DFT results

crystal; method; smallest bond length between Al of the adsorbate and Ir of the surface [Å]; shortest Al(adsorbate)–Al(surface) bond length [Å]; smallest bond length between Cl of the adsorbate and Ir of the surface [Å]; smallest bond length between Cl of the adsorbate and Al of the surface [Å]; maximum Al–Cl bond distance in the adsorbate [Å]
AlCl₃(ads) on IrAl(110) with Al/Ir termination; rev-vdW-DF2; 2.44; 3.00; 2.55; 2.46; 2.32